DFT results

- Mg4Se3Te (Cm), (010) surface, 6.4 Å film: DFT-LDA (remark: doubtful: it includes the strain energy of another functional's geometry) γ_surf 0.58 J/m2